Calculated properties

We ran r²SCAN on CaCr2S4 [Imma] and found that its formation energy is -1.40 eV per atom.

We ran r²SCAN+rVV10 on Rb2AcBiSe4 [P2/m] and found that its hole mass (along a) is 0.54 m_e, its hole mass (along b) is 3.2 m_e and its hole mass (normal to the ab plane) is 19 m_e.